Simulation summary

| crystal | symmetry | functional | result |
|---|---|---|---|
| monoclinic AgBi5Nb4O18 | Cm, No. 8 | r²SCAN | elastic constant (C11) 171 GPa; elastic constant (C12) 48.5 GPa; elastic constant (C13) 22.1 GPa; elastic constant (C22) 113 GPa; elastic constant (C23) 30.0 GPa; elastic constant (C33) 135 GPa |
| monoclinic La2Y3N4 | C2/m, No. 12 | r²SCAN | elastic constant (C46) -2.5 GPa |
| orthorhombic ScMg2Ag | Cmcm, No. 63 | r²SCAN | elastic constant (C44) 37.5 GPa; elastic constant (C55) 54.4 GPa; elastic constant (C66) 32.7 GPa |
| orthorhombic Na3LiP2O7 | C2221, No. 20 | r²SCAN | elastic constant (C11) 108 GPa; elastic constant (C12) 37.8 GPa; elastic constant (C13) 34.5 GPa; elastic constant (C22) 87.1 GPa; elastic constant (C23) 21.7 GPa; elastic constant (C33) 104 GPa |
| orthorhombic C4H4O6Pb | P212121, No. 19 | r²SCAN+rVV10 | elastic constant (C11) 93.9 GPa; elastic constant (C12) 32.6 GPa; elastic constant (C13) 35.5 GPa; elastic constant (C22) 48.7 GPa; elastic constant (C23) 21.0 GPa; elastic constant (C33) 49.3 GPa |
| tetragonal Ca2MgAu | P4/mmm, No. 123 | r²SCAN | elastic constant (C11) 64.4 GPa; elastic constant (C12) 24.9 GPa; elastic constant (C13) 28.3 GPa; elastic constant (C33) 34.3 GPa; elastic constant (C44) 27.0 GPa; elastic constant (C66) 16.1 GPa |
| orthorhombic La3Al11 | Immm, No. 71 | r²SCAN | elastic constant (C44) 57.0 GPa; elastic constant (C55) 59.4 GPa; elastic constant (C66) 66.2 GPa |
| YP3O9 | C2221 | r²SCAN | elastic constant (C44) 21.9 GPa; elastic constant (C55) 26.6 GPa; elastic constant (C66) 45.3 GPa |
| orthorhombic Sc3Fe4P4 | Immm, No. 71 | r²SCAN | elastic constant (C44) 87.5 GPa; elastic constant (C55) 102 GPa; elastic constant (C66) 92.3 GPa |
| orthorhombic Ag2BiO3 | Pnn2, No. 34 | r²SCAN | elastic constant (C44) 18.7 GPa; elastic constant (C55) 2.4 GPa; elastic constant (C66) 19.4 GPa |
| tetragonal Ca2ZnN2 | I4/mmm, No. 139 | r²SCAN | elastic constant (C11) 163 GPa; elastic constant (C12) 32.9 GPa; elastic constant (C13) 44.7 GPa; elastic constant (C33) 241 GPa; elastic constant (C44) 29.7 GPa; elastic constant (C66) 58.4 GPa |
| Y2Rh5As2 | P4/mmm | r²SCAN | elastic constant (C11) 237 GPa; elastic constant (C12) 82.8 GPa; elastic constant (C13) 120 GPa; elastic constant (C33) 222 GPa; elastic constant (C44) 71.3 GPa; elastic constant (C66) 66.4 GPa |